Simulation summary

WC run on alpha-Ga2O3, V_Ga (q = 0), 40 atoms/cell finished: M_tot per cell = 3 μB, maximum local spin moment = 0.489 μB
PBE+D3(BJ) run on hexagonal GaInSe2 (space group P-6m2) finished: theoretical largest energy gap near the Fermi level = 0.426 eV, theoretical energy gap between occupied and unoccupied states = 0.426 eV